HSE06 run on an O vacancy near the interface of amorphous SiO2 on amorphous InGaZnO4 (model 2), 1.2 Å into the amorphous InGaZnO4 from interface 1, at a site bonded to 1 In + 2 Zn (remark: one site in one model; this method missed its lab check) finished: isotropic HFCC (67Zn) of the atom with the largest spin population, charge state +1 = 386.2 MHz
HSE06 run on O vacancy near the amorphous Al2O3/amorphous InGa3Zn2O8 interface, interface 2, depth 1.6 Å into a-InGa3Zn2O8, CN(Ga) = 1, CN(Zn) = 2 (remark: one site in one model; this method missed its lab check) finished: isotropic HFCC (67Zn) of the atom with the largest spin population, charge state +1 = 303.0 MHz